Compound; Space group; System; Theory; Remark; Result
CuAu-ordered GaAlAs2; P-4m2; vanadium (V, which isn't a vacancy) on Ga's site, an ordered alloy; HSE06 hybrid DFT; "less sure for a partly filled d or f shell; this method missed its lab check"; "transition level above valence band (0/-1) 1.42 eV; transition level below conduction band (0/-1) 0.42 eV"
amorphous InGaO_x (In/Ga = 1/1); -; O atom (bonded to 2 In and 1 Ga at 1.83 to 2.24 Å), defect-free quenched configuration #5; LAK on r2SCAN geometries; "such values missed their lab check; a learned potential made the glass"; quadrupole coupling C_Q of ¹⁷O 4.91 MHz